First-principles data

At the DFT-r2SCAN level, Sr$_3$(BO$_3$)P in P6$_3$/mmc (at 600 K) shows a lattice thermal conductivity (a) of 1.6 W/(m K), a lattice thermal conductivity (b) of 1.6 W/(m K) and a lattice thermal conductivity (c) of 1.5 W/(m K).

At the DFT-r2SCAN level, LaSc3(BO3)4 in C2/c (at 600 K) shows a median free path (heat carriers) of 2.4 nm, a median speed (heat carriers) of 2.3 km/s and a median lifetime (heat carriers) of 1.0 ps.